First-principles data

AlN (P63mc) with S on 2.78% of the N sites (1.3×10²¹ cm⁻³), periodic array of neutral dopants, at the undoped r2SCAN lattice, site symmetry m, no spin-orbit coupling by DFT-r2SCAN (remark: not checked against measurements) -> calculated average energy above Ev of the dopant-induced gap band in the majority-spin channel 3.96 eV, calculated minimum energy E_min of the impurity-derived majority-spin gap states (vs. VBM) 3.79 eV, calculated highest energy of the dopant-induced gap band in the majority spin channel with respect to the VBM 4.03 eV, occupied fraction of the impurity-derived majority-spin gap states 100 %, percentage sulfur character of the dopant-induced in-gap band in the majority spin channel 0.0 %, projection of the spin-up (majority) in-gap impurity band onto the atoms adjacent to S 21 %
2H-phase MoS2 (P63/mmc) with 1% Cl-for-S substitution (dopant concentration 3.7×10²⁰ cm⁻³), no SOC, bulk layered, periodic neutral dopants at the undoped r2SCAN+rVV10 lattice constants, m site by LAK on r2SCAN+rVV10 geometries (remark: not checked against measurements; another form is close in energy, and other methods may prefer it) -> calculated average energy above Ev of the dopant-induced gap band in the majority-spin channel 0.57 eV, calculated minimum energy E_min of the impurity-derived majority-spin gap states (vs. VBM) 0.55 eV, calculated highest energy of the dopant-induced gap band in the majority spin channel with respect to the VBM 0.59 eV, occupied fraction of the impurity-derived majority-spin gap states 100 %, percentage chlorine character of the dopant-induced in-gap band in the majority spin channel 9 %, projection of the spin-up (majority) in-gap impurity band onto the atoms adjacent to Cl 63 %